First-principles data

crystal, space group, case, theory, remark, result
bare W(110) slab, -, "full inhibitor layer of aniline (bound by aniline → C6H6N* + ½ H2), A = 1.48 nm², θ = 2.0 molecules nm⁻²", optB88-vdW//r2SCAN+rVV10, r2SCAN+rVV10 missed its lab check on layers' densities and losses; the full layer's count is a toss-up, mean reaction energy per molecule -2.33 eV; reaction energy of putting back the most weakly held molecule -2.23 eV
the reaction cyclo[CH(SiI2)CHCHCHCH]* → cyclo[CH(SiI)CHCHCHCH]* + I* on Si-terminated IrSi(011) (axes b < a < c), -, -, harmonic transition-state theory on optB88-vdW//rev-vdW-DF2, the same calculation in rev-vdW-DF2 missed its lab check on barriers, "log10 of the forward rate constant in s⁻¹ (200 °C) 11.2; log10 of the forward rate constant in s⁻¹ (300 °C) 11.5; log10 of the forward rate constant in s⁻¹ (400 °C) 11.6; log10 of the backward rate constant in s⁻¹ (300 °C, per site at unit coverages) 11.6"
"H-covered Si(001)-2×1, strained by −3.0% in its plane", -, "reaction Ge2H6(g) + H* → GeH3* + GeH4(g) (exchange with a surface group; the two bonds swap partners) at a surface Si atom, in-plane supercell area 2.22 nm²", transition-state theory on RPBE//r2SCAN+rVV10, not checked against measurements; a lower path may exist, "log10 of the rate of crossing the barrier in s⁻¹ (from the gas at 1 Torr, per free site, 400 °C) -20.6; log10 of the rate of crossing the barrier in s⁻¹ (from the gas at 1 Torr, per free site, 600 °C) -15.2; log10 of the rate of crossing the barrier in s⁻¹ (from the gas at 1 Torr, per free site, 800 °C) -11.7; log10 of the rate of crossing the barrier in s⁻¹ (from the gas at 1 Torr, per free site, 1000 °C) -9.3"
TiN(111) slab capped by a complete layer of NH in place of the next N plane, -, "Ti atom (in Cl3Ti; bonded to 3 Cl, and to 3 N of the surface) of the adsorbed product of the step N-H* + TiCl4 → N-TiCl3* + HCl, adsorption density 1.08 nm⁻²", r2SCAN ΔSCF on r2SCAN+rVV10 geometries, "its lab check passed, but had no case like this; an idealized termination; its calibration, in a metal, may not carry over; the product may have lower forms; less sure for a transition metal in a compound", "core-level Ti 2p3/2 binding energy (from the Fermi level, calibrated to one measured line) 455.89 eV"
MoSi2, I4/mmm, "C11b structure, in compression along [001], other stresses relaxed", DFT (r2SCAN), -, Young's modulus (at small strain) 507 GPa
amorphous In-Zn oxide (In:Zn = 1:2), -, "In atom (bonded to 5 O; to 6 O without the defect; 2.56 Å from the defect) at an O vacancy (charge +2; the missing O was bonded to 2 In and 2 Zn; nearest metals In at 2.2 Å, Zn at 2.3 Å, Zn at 2.4 Å, In at 2.6 Å and Zn at 3.4 Å)", LAK on r2SCAN geometries, "such values missed their lab check, which had only other elements; a learned potential made the glass; includes a lasting rearrangement of the glass", quadrupole coupling C_Q of ¹¹⁵In -217 MHz
the gas-phase dissociation GeCp(OH)⁺ (rearranged) → GeCp + OH⁺, -, -, ωB97M-V//ωB97X-D3(BJ), not checked against measurements, dissociation energy at 0 K 9.13 eV
CsCl-type RuAl(110) / about 10 Å of melt-quenched Ta2N / CsCl-type RuAl(110) junction, -, "lowest-energy structure of 3 small-cell samples, stack written from bottom to top, close-packed directions parallel", DFT (r2SCAN), this method missed its lab check; a learned potential made the glass; the film has at least partly crystallized; it has moments that may be an artifact, rigid work of separation (at the weakest rigid cut) 4.26 J/m²; relaxed work of separation (at the weakest rigid cut) 4.08 J/m²; rigid work of separation (between the lower RuAl and the Ta2N) 5.41 J/m²; rigid work of separation (between the Ta2N and the upper RuAl) 4.97 J/m²
"dehydrated a-SiO₂ (1.4 free OH nm⁻², strained and exposed Si)", -, "reaction [C6H5N]H* + MoO2Cl2 → [C6H5N]MoO2Cl* + HCl at a full inhibitor layer of aniline (bound by aniline → C6H6N* + H*; 1.4 per nm²), in-plane cell area 1.45 nm²", rev-vdW-DF2//r2SCAN+rVV10, not checked against measurements; one patch of a glass that a learned potential made; the slab has a lower form, transition-state energy (relative to the separated reactants) 0.56 eV; activation barrier (from the adsorbed state) 1.14 eV; reaction energy (from the separated reactants to the adsorbed products) 0.09 eV; reaction energy (from the separated reactants to the separated products) 0.41 eV
gas-phase dissociative ionization e⁻ + MoCp(OMe) → Mo(OMe) + Cp⁺ + 2 e⁻, -, -, ωB97M-V//ωB97X-D3(BJ), not checked against measurements, thermochemical threshold energy at 0 K 12.53 eV
clean NiAl (110) facet, -, "reaction Hf(NMe2)4 → C8H23HfN4* + H* (by C-H scission; Hf(NMe2)4 = tetrakis(dimethylamido)hafnium) at a full inhibitor layer of aniline (bound by aniline → C6H6N* + ½ H2; 4.3 per nm²), less one molecule per cell,, in-plane cell area 0.92 nm²", optB88-vdW//r2SCAN+rVV10, not checked against measurements, "transition-state energy (relative to the separated reactants) 0.43 eV; shift of the transition-state energy by the inhibitor (inhibited less uninhibited surface, each at its best site) 1.66 eV"
"initially bare Al(111), after adsorbing 1.2 Cl per nm²", -, 0.83 nm² cell, r2SCAN+rVV10, from a provisional projection, mean ICOHP of the intact back bonds to Al before the modification (surface Al bonded to 1 Cl of the added atoms) -1.97 eV; mean ICOHP of the intact back bonds to Al after the modification (surface Al bonded to 1 Cl of the added atoms) -1.63 eV